First-principles data

Task: estimate the DFT-PBEsol result for Hf0.5Zr0.5O2 with the monoclinic P21/c structure and 6.25% cationic substitution by Ti (in-plane lattice fixed to the polar phase's (001) plane at +1% biaxial strain, most stable orientation of this phase, one Hf15Zr15Ti2O64 special quasirandom structure) (remark: not checked against measurements).
Answer: mean static dielectric constant at fixed strain 21.4, static κ normal to the film at fixed strain, long axis out-of-plane, 2-fold axis in-plane 17.3, mean electronic dielectric constant 5.29, minimum principal value of the static relative permittivity tensor at fixed strain 16.9, intermediate principal value of the clamped static dielectric tensor 23.3 and largest principal static dielectric constant at fixed strain 24.1

Task: estimate the r2SCAN+rVV10 result for tetragonal (P42/nmc) HfO2 with Mg on 9.38% of the cation sites and compensating vacancies on 4.69% of the O sites (stress-free, one quasi-random Hf29Mg3O61 cell) (remark: this method missed its lab check; the tetragonal cell is distorted, and is tetragonal only on average; nearer to cubic than to tetragonal).
Answer: mean static dielectric constant at fixed strain 25.5, minimum principal value of the static relative permittivity tensor at fixed strain 23.5, intermediate principal value of the clamped static dielectric tensor 24.1 and largest principal static dielectric constant at fixed strain 28.9

Q: What does DFT-HSE06 give for the P21/c monoclinic phase of ZrO2 with Sr dopants on 6.25% of cation sites and Mo co-dopants on 6.25% (unstressed, disorder represented by a single Zr28Sr2Mo2O64 quasirandom cell)?
A: The mean static dielectric constant at fixed strain is 22.6, the minimum principal value of the static relative permittivity tensor at fixed strain is 17.9, the intermediate principal value of the clamped static dielectric tensor is 23.9 and the largest principal static dielectric constant at fixed strain is 26.0.

Q: What does DFT (LDA) give for ZrO2 with the monoclinic P21/c structure and 6.25% cationic substitution by Ge (in-plane lattice fixed to the polar phase's (001) plane at -3% biaxial strain, most stable orientation of this phase, one Zr30Ge2O64 special quasirandom structure) (remark: not checked against measurements)?
A: The mean static dielectric constant at fixed strain is 18.6, the static κ normal to the film at fixed strain, long axis out-of-plane, 2-fold axis in-plane is 15.7, the mean electronic dielectric constant is 5.30, the minimum principal value of the static relative permittivity tensor at fixed strain is 15.6, the intermediate principal value of the clamped static dielectric tensor is 19.4 and the largest principal static dielectric constant at fixed strain is 20.8.

Task: estimate the DFT-PBEsol result for RP Ca2ZrO4 ((001) film at +2% biaxial strain, space group Pbca, the ideal Ruddlesden-Popper cell's axes a ≤ b, single domain at 0 K and fixed strain) (remark: not checked against measurements).
Answer: orientationally averaged static dielectric constant 25.9, out-of-plane static κ 14.4, ε_a(0) 31.7, static permittivity ε_b 31.7 and ε_c(0) 14.4

Task: estimate the DFT-PBEsol result for perovskite-structured PbTiO3 ((001) film, -2% epitaxial strain, P4mm phase, pseudocubic a ≤ b, monodomain, at constant strain and T = 0 K) (remark: the same calculation in r2SCAN+rVV10 missed its lab check; the cell is polar, so this may be a frozen ferroelectric's response).
Answer: orientationally averaged static dielectric constant 129, out-of-plane static κ 28.2, ε_a(0) 180, static permittivity ε_b 180 and ε_c(0) 28.2

Task: estimate the DFT (LDA) result for polar orthorhombic ZrO2 containing Si on 6.25% of the cation sites in a planar arrangement, adjacent cation planes normal to the b axis being filled in turn (fully relaxed Zr30Si2O64 supercell).
Answer: mean static dielectric constant at fixed strain 27.7, ε_11^S (static, a = long axis) 20.9, strain-clamped static dielectric constant ε_bb 27.8 and static dielectric tensor component ε_33 at fixed strain, with 3 along the polar axis c 34.3

Q: What does r2SCAN+rVV10 with PBEsol's Born charges and ε∞ give for a (001) rs-SrO/rs-BaO SL (2 and 1 cation planes in turn, stress-free, space group I4/mmm, pseudocubic axes a ≤ b, single domain at 0 K and fixed strain) (remark: not checked against measurements)?
A: The orientationally averaged static dielectric constant is 29.5, the static ε_r normal to the layers is 35.9, the ε_a(0) is 26.2, the static permittivity ε_b is 26.2 and the ε_c(0) is 35.9.

Task: estimate the DFT-HSE06 result for tetragonal P42/nmc ZrO2 with La substituting 12.5% of the cation sites and charge-compensating vacancies on 3.12% of the O sites (unstressed, disorder represented by a single Zr28La4O62 quasirandom cell) (remark: the same calculation in r2SCAN+rVV10 missed its lab check; the tetragonal cell is distorted, and is tetragonal only on average).
Answer: mean static dielectric constant at fixed strain 36.7, minimum principal value of the static relative permittivity tensor at fixed strain 26.0, intermediate principal value of the clamped static dielectric tensor 34.3 and largest principal static dielectric constant at fixed strain 50.0

Task: estimate the DFT (LDA) result for tetragonal ZrO2 (P42/nmc) whose cation sites are 6.25% Y and 3.12% Ti and whose O sites are 1.56% vacant for charge compensation (unstressed, disorder represented by a single Zr29Y2TiO63 quasirandom cell) (remark: the same calculation in r2SCAN+rVV10 missed its lab check).
Answer: mean static dielectric constant at fixed strain 35.1, minimum principal value of the static relative permittivity tensor at fixed strain 24.0, intermediate principal value of the clamped static dielectric tensor 37.7 and largest principal static dielectric constant at fixed strain 43.5

Q: What does DFT-PBEsol give for Cd-doped SrTiO3 perovskite (1 Cd replacing Sr per 8 f.u.) (stress-free, space group C2, pseudocubic axes a ≤ b ≤ c, single domain at 0 K and fixed strain) (remark: the same calculation in r2SCAN+rVV10 missed its lab check; a very soft mode makes the permittivity uncertain along one axis; functionals disagree on whether it's polar; the cell is polar, so this may be a frozen ferroelectric's response; omits the quantum motion that keeps real SrTiO3 non-polar)?
A: The orientationally averaged static dielectric constant is 330, the ε_a(0) is 620, the static permittivity ε_b is 185 and the ε_c(0) is 185.

Q: What does DFT (LDA) give for P42/nmc Hf0.75Zr0.25O2 containing 6.25% uncompensated V_O per O site (unstressed, disorder represented by a single Hf24Zr8O60 quasirandom cell) (remark: the same calculation in r2SCAN+rVV10 missed its lab check; the cell is held, and may deform if free; the gap is narrow, which makes responses unsure; linear only in small fields; functionals disagree widely)?
A: The mean static dielectric constant at fixed strain is 56.5, the minimum principal value of the static relative permittivity tensor at fixed strain is 20.8, the intermediate principal value of the clamped static dielectric tensor is 63.0 and the largest principal static dielectric constant at fixed strain is 85.6.